{"compound": "bixbyite In2O3", "space_group": "Ia-3", "system": "Se on O's site, charge 0", "method": "r²SCAN", "Q_O (Bader, single atom at r = 3.2 Å from the defect centre) [e]": -1.28, "Q_O (Bader, single atom at r = 3.3 Å from the defect centre) [e]": -1.29, "O Bader charge averaged over 2 atoms located 3.4 Å from the center of the defect [e]": -1.29, "O Bader charge averaged over 2 atoms located 3.6 Å from the center of the defect [e]": -1.28, "Q_O (Bader, single atom at r = 4.3 Å from the defect centre) [e]": -1.27, "Q_O (Bader, single atom at r = 4.4 Å from the defect centre) [e]": -1.28}